Within r2SCAN meta-GGA, UFeH6 (C2/m, #12) is found to have a mh* (∥ b) of 4.1 m_e, a hole mass 2° off [101] of 4.7 m_e and a hole mass 4° off [10−1] of 49 m_e.